formula & symmetry & case & method & result \\
\hline
MgCa₂Se₃ & Immm & - & r2SCAN meta-GGA & E_f -2.0 eV per atom \\
In₂Ga₄N₂SbAs₃ & P1 & - & HSE06 hybrid DFT & E_f -0.2 eV per atom \\
ordered Rb₂Se₀.₅Te₀.₅ & R3̄m & (112̄0) biaxial strain, ε∥ = -3.6%, ε⊥ = 0 & DFT (PBEsol) & static dielectric constant κ 6 \\
Ni₂PdPtSi₂ & P4mm & - & r2SCAN meta-GGA & lattice parameter a 3.543 Å; c lattice constant 6.020 Å; density ρ 10.44 g/cm^3; avg. NN distance rNN 2.319 Å; minimum first-shell coordination distance d_min of Pt 2.374 Å; longest Pt–neighbour distance in the first coordination sphere 2.992 Å \\
NiPt₂Fe & C2/m & - & optB86b-vdW & net spin moment 1.1 Bohr magnetons per atom \\
Ga₂In₂BNP₄ & Cm & - & r2SCAN meta-GGA & CBM effective mass 0.35 mₑ \\
Pb₂CuAs₃ & Cc & - & r2SCAN meta-GGA & lattice parameter a 7.416 Å; lattice parameter b 12.80 Å; c lattice constant 7.391 Å; density ρ 7.083 g/cm^3; avg. NN distance rNN 2.495 Å; angle β between the conventional lattice vectors a and c 110.1 degrees \\
Mo₃Ta & P4/mmm & - & rSCAN & calculated band gap 0.0 eV \\